Simulation summary

## orthorhombic selenium (space group Pmma), (001) biaxial strain, ε∥ = +3%, ε⊥ = 0
DFT-LDA results
density of states within about 0.2 eV of the Fermi level: 0.527 states/eV per atom
mean Fermi velocity: 8.978 10⁵ m/s

## orthorhombic PtPdSi2 (space group Pmc21), +3% biaxial strain parallel to (001)
DFT (PBE) results
density of states within about 0.2 eV of the Fermi level: 0.274 states/eV per atom

## MoReS4, ultrathin sheet, -0.5% in-plane uniaxial strain perpendicular to the shortest lattice vector
PBE+SOC results
density of states within about 0.2 eV of the Fermi level: 0.547 states/eV per atom

## trigonal VMoN2 (space group P3m1)
DFT-LDA results
density of states within about 0.2 eV of the Fermi level: 0.401 states/eV per atom

## tetragonal Ag3Au5 (space group I4/mmm), +1% biaxial strain parallel to (110)
DFT (PBE) results
remark: doubtful: the k-mesh, or the interpolation on it, may be too coarse
density of states within about 0.2 eV of the Fermi level: 0.276 states/eV per atom

## MoSnS4, ultrathin sheet
DFT (PBEsol) results
density of states within about 0.2 eV of the Fermi level: 0.403 states/eV per atom

## D022 titanium trialuminide
DFT (PBEsol) results
density of states within about 0.2 eV of the Fermi level: 0.431 states/eV per atom
mean Fermi velocity: 4.644 10⁵ m/s

## orthorhombic vanadium pentasulfide (space group Cmmm)
DFT (PBE) results
density of states within about 0.2 eV of the Fermi level: 0.515 states/eV per atom
spin polarisation near the Fermi level: 15.06 %
largest spin moment on one atom: 0.633 μB
energy relative to the I4/mmm structure: -54.18 meV/atom

## cubic NaCd2 (space group Fd-3m)
DFT (PBE) results
remark: doubtful
density of states within about 0.2 eV of the Fermi level: 0.351 states/eV per atom

## orthorhombic Ge7C (space group Amm2)
DFT-LDA results
density of states within about 0.2 eV of the Fermi level: 0.127 states/eV per atom

## cubic NiCu (space group Pm-3m)
DFT (PBE) results
remark: doubtful
density of states within about 0.2 eV of the Fermi level: 1.228 states/eV per atom
spin polarisation near the Fermi level: -40.37 %

## hexagonal LiZn3 (space group P63/mmc)
revPBE results
density of states within about 0.2 eV of the Fermi level: 0.240 states/eV per atom

## trigonal Au2Cu (space group P-3m1), -0.75% biaxial strain parallel to (0001)
AM05 results
density of states within about 0.2 eV of the Fermi level: 0.284 states/eV per atom
mean Fermi velocity: 11.55 10⁵ m/s
energy relative to the unstrained cell: 1.411 meV/atom
mean in-plane stress, positive in tension: -1.979 GPa

## ZrTe2, sheet
LDA (VWN) results
density of states within about 0.2 eV of the Fermi level: 0.343 states/eV per atom

## TiWRu2 (space group P4/mmm), +1.5% biaxial strain in the (001) plane
PW91 results
density of states within about 0.2 eV of the Fermi level: 0.756 states/eV per atom
mean Fermi velocity: 4.073 10⁵ m/s

## trigonal Co2NiSi6 (space group P-3m1)
optB88-vdW results
density of states within about 0.2 eV of the Fermi level: 0.249 states/eV per atom

## NaO2 (space group P42/mnm)
rSCAN results
density of states within about 0.2 eV of the Fermi level: 1.445 states/eV per atom

## hexagonal NbWSe4 (space group P-6m2), (0001) biaxial strain, ε∥ = -3.6%, ε⊥ = 0
GFN1-xTB (tight binding) results
density of states within about 0.2 eV of the Fermi level: 0.797 states/eV per atom
energy relative to the unstrained cell: 23.78 meV/atom
mean in-plane stress, positive in tension: -6.143 GPa

## hexagonal HfTaN2 (space group P-6m2)
DFT (PBEsol) results
density of states within about 0.2 eV of the Fermi level: 0.322 states/eV per atom
mean Fermi velocity: 4.951 10⁵ m/s

## orthorhombic Fe4ZnB4Si (space group Cmmm), in the ferromagnetic phase
DFT (PBEsol) results
density of states within about 0.2 eV of the Fermi level: 0.497 states/eV per atom
spin polarisation near the Fermi level: 0.17 %
largest spin moment on one atom: 1.194 μB

## full-Heusler MnNi2Sb
r2SCAN meta-GGA results
density of states within about 0.2 eV of the Fermi level: 0.496 states/eV per atom
mean Fermi velocity: 4.893 10⁵ m/s
spin polarisation near the Fermi level: -14.26 %
shear modulus (Hill average): 28.00 GPa
Young's modulus (Hill average): 79.08 GPa
elastic constant C11: 154.4 GPa

## Ni3TeP3Cl3 (space group R3), +1.6% uniaxial strain along [0001]
r2SCAN meta-GGA results
density of states within about 0.2 eV of the Fermi level: 0.613 states/eV per atom

## cubic BaSrFeBiO6 (space group F-43m), pressurized to 6 GPa
DFT (PBEsol) results
remark: not the ground state; doubtful
density of states within about 0.2 eV of the Fermi level: 0.203 states/eV per atom
spin polarisation near the Fermi level: -82.35 %

## Sr2HfFeO6 (space group Fm-3m), +1.6% biaxial strain in the (001) plane
TPSS results
density of states within about 0.2 eV of the Fermi level: 0.325 states/eV per atom
spin polarisation near the Fermi level: -100 %
largest spin moment on one atom: 1.686 μB